Computed values

crystal & symmetry & system & expt. & method & remark & result \\
\hline
AsAu₂BaP & I4mm, tetragonal & - & - & DFT-PBE & - & average DOS within approximately ±0.2 eV of the Fermi level 0.230 states/eV per atom \\
AgAuZn₆ & R3̄m, rhombohedral & P = 2.5 GPa & - & DFT-PBEsol & - & average DOS within approximately ±0.2 eV of the Fermi level 0.170 states/eV per atom \\
MoNiP & P6̄2m, hexagonal & using the MnNiP cell parameters & - & DFT (LDA) & - & average DOS within approximately ±0.2 eV of the Fermi level 0.701 states/eV per atom \\
Cu₄ScY₃ & Im3̄m, cubic & -0.5% (111) biaxial strain & - & DFT-PBEsol & - & average DOS within approximately ±0.2 eV of the Fermi level 0.633 states/eV per atom; elastic strain energy 0.496 meV atom⁻¹; ⟨σ∥⟩ (tension positive) -0.762 GPa \\
GeIrNi₃Si₃ & Pm, monoclinic & -1.5% (001) biaxial strain & - & DFT-PBEsol & - & average DOS within approximately ±0.2 eV of the Fermi level 0.275 states/eV per atom; elastic strain energy 5.865 meV atom⁻¹; ⟨σ∥⟩ (tension positive) -4.792 GPa \\
AuGe₂SbTe₅ & P3m1, trigonal & - & - & rev-vdW-DF2 & - & average DOS within approximately ±0.2 eV of the Fermi level 0.652 states/eV per atom \\
FeNi₃ & Pmmn, orthorhombic & +1% (001) biaxial strain & unstrained FeNi3 (Pm-3m): ordered moment = 3 μB (for Fe, ordered alloy, approximate value, neutron scattering) & DFT-PBE & - & average DOS within approximately ±0.2 eV of the Fermi level 0.929 states/eV per atom; degree of spin polarisation around EF -64.48 %; largest atomic spin magnetic moment 2.825 μ_B; elastic strain energy 2.233 meV atom⁻¹; ⟨σ∥⟩ (tension positive) 3.234 GPa \\
MoNbW & P3m1, trigonal & P = 4 GPa & - & rSCAN & - & average DOS within approximately ±0.2 eV of the Fermi level 0.465 states/eV per atom; ⟨vF⟩ 8.167 10⁵ m/s \\
Mo₂N₃Ti & P3̄m1, trigonal & P = 1.5 GPa & - & DFT-PBE & - & average DOS within approximately ±0.2 eV of the Fermi level 0.492 states/eV per atom \\
Fe₂Ni₃Pt₃ & Pmmm, orthorhombic & - & - & rev-vdW-DF2 & - & average DOS within approximately ±0.2 eV of the Fermi level 0.927 states/eV per atom; degree of spin polarisation around EF -53.02 %; largest atomic spin magnetic moment 3.001 μ_B \\
Si₄TaW & C2/m, monoclinic & -1.2% (010) biaxial strain & - & rev-vdW-DF2 & - & average DOS within approximately ±0.2 eV of the Fermi level 0.224 states/eV per atom \\
NbPtS₄ & P2/m, monoclinic & - & - & DFT (LDA) & - & average DOS within approximately ±0.2 eV of the Fermi level 0.603 states/eV per atom \\
ReS₂Te₂V & P6̄m2, hexagonal & using the MoReS₂Te₂ cell parameters & - & PBE+D3(BJ) & - & average DOS within approximately ±0.2 eV of the Fermi level 0.692 states/eV per atom \\
Ni₃Pd₃Si₂ & Pmmm, orthorhombic & - & - & DFT-PBEsol & doubtful & average DOS within approximately ±0.2 eV of the Fermi level 0.390 states/eV per atom \\
BaHfO₂ & R3m, rhombohedral & - & - & DFT (LDA) & doubtful & average DOS within approximately ±0.2 eV of the Fermi level 0.287 states/eV per atom \\
HfTe₄W & P3m1, trigonal & P = 2 GPa & - & DFT (LDA) & - & average DOS within approximately ±0.2 eV of the Fermi level 0.342 states/eV per atom \\
B₂Fe & P6/mmm, hexagonal & uniaxially strained by +2.4% along [0001] & - & WC & - & average DOS within approximately ±0.2 eV of the Fermi level 0.797 states/eV per atom; ⟨vF⟩ 2.807 10⁵ m/s; degree of spin polarisation around EF -57.38 %; largest atomic spin magnetic moment 0.651 μ_B \\
Bi₂CdMn & P4/nmm, tetragonal & - & - & DFT-r2SCAN & not the ground state & average DOS within approximately ±0.2 eV of the Fermi level 0.636 states/eV per atom; degree of spin polarisation around EF -22.74 %; largest atomic spin magnetic moment 3.919 μ_B \\
CuS2 & Pnnm & - & - & PBE+D3(BJ) & - & average DOS within approximately ±0.2 eV of the Fermi level 0.422 states/eV per atom; structural energy difference relative to the Pa3̄ form 1.87 meV atom⁻¹ \\
BiNO₂Sr & I4/mcm, tetragonal & P = 2.5 GPa & - & DFT-r2SCAN & doubtful & average DOS within approximately ±0.2 eV of the Fermi level 0.314 states/eV per atom \\
FeIrReTi & P4mm, tetragonal & using the TiReFeCo cell parameters & - & DFT-PBE & - & average DOS within approximately ±0.2 eV of the Fermi level 0.824 states/eV per atom; ⟨vF⟩ 2.773 10⁵ m/s; degree of spin polarisation around EF -27.89 %; largest atomic spin magnetic moment 1.806 μ_B \\
CHgPd₃ & Pm3̄m, cubic & - & - & revPBE & - & average DOS within approximately ±0.2 eV of the Fermi level 0.707 states/eV per atom \\
NiTiZn₂ & P4/mmm, tetragonal & - & - & DFT-r2SCAN & - & average DOS within approximately ±0.2 eV of the Fermi level 0.799 states/eV per atom; ⟨vF⟩ 3.570 10⁵ m/s \\
Li₂Pt & P6₃/mmc, hexagonal & - & - & optB88-vdW & - & average DOS within approximately ±0.2 eV of the Fermi level 0.142 states/eV per atom \\
AsNbPTa & Imm2, orthorhombic & - & - & DFT-PBE & - & average DOS within approximately ±0.2 eV of the Fermi level 0.151 states/eV per atom; ⟨vF⟩ 3.310 10⁵ m/s \\
PbSe₂Ta & P6̄m2, hexagonal & uniaxially strained by -1% along [112̄0] & - & DFT (LDA) & - & average DOS within approximately ±0.2 eV of the Fermi level 0.369 states/eV per atom; ⟨vF⟩ 5.073 10⁵ m/s; σ (uniaxial, tension positive) -1.256 GPa \\
Fe6PtNi & P4/mmm & -0.75% uniaxial strain along [110] & - & SCAN & - & average DOS within approximately ±0.2 eV of the Fermi level 0.630 states/eV per atom; degree of spin polarisation around EF -63.07 %; largest atomic spin magnetic moment 2.950 μ_B \\
L12 MnPt₃ & - & - & ordered moment = 3.6 μB (Cu3Au type, for Mn, 77 K, neutron diffraction and magnetization) & DFT-r2SCAN & - & average DOS within approximately ±0.2 eV of the Fermi level 0.693 states/eV per atom; degree of spin polarisation around EF 21.09 %; largest atomic spin magnetic moment 4.065 μ_B \\
NbWMoS6 & Cm & +1.5% biaxial strain in the (010) plane & - & GFN1-xTB (tight binding) & - & average DOS within approximately ±0.2 eV of the Fermi level 0.634 states/eV per atom; elastic strain energy 2.801 meV atom⁻¹; ⟨σ∥⟩ (tension positive) 1.637 GPa \\
IrO₄Ru & Cmmm, orthorhombic & -2.25% (100) biaxial strain & - & LAK & - & average DOS within approximately ±0.2 eV of the Fermi level 0.421 states/eV per atom \\
LaMg & Pm3̄m, cubic & using the LaHg cell parameters & - & DFT-PBEsol & - & average DOS within approximately ±0.2 eV of the Fermi level 0.923 states/eV per atom; ⟨vF⟩ 4.060 10⁵ m/s \\
NaCl-type CHf & - & - & - & DFT-r2SCAN & - & average DOS within approximately ±0.2 eV of the Fermi level 0.130 states/eV per atom \\